Calculated properties

* Heusler MnCo2Si in Fm-3m, In substituting for Co, 25% In: DFT (PBEsol) density of states within about 0.4 eV of the Fermi level 0.761 states/eV per atom, spin polarisation near the Fermi level -1.51 %, net spin moment of the cell 7.398 μB, largest spin moment on one atom 2.957 μB